First-principles data

HSE06 + spin-orbit coupling gives electrons as charge carriers in K2SiAs2 (Ibam) a thermoelectric power (TEP) at room temperature with doping of 1e+18 per cubic centimetre of -536 μV K⁻¹, a thermoelectric power (TEP) at room temperature with doping of 1e+19 per cubic centimetre of -340 μV K⁻¹, a thermoelectric power (TEP) at room temperature with doping of 1e+20 per cubic centimetre of -158 μV K⁻¹ and a thermoelectric power (TEP) at room temperature with doping of 1e+21 per cubic centimetre of -52 μV K⁻¹.
DFT-r2SCAN predicts that KZnBe3F9 (P-6c2) (at 300 K) has a median mean free path of heat-carrying phonons of 9.1 nm, a median group velocity vg of the heat carriers of 2.6 km/s and a median relaxation time of heat-carrying phonons of 3.3 ps.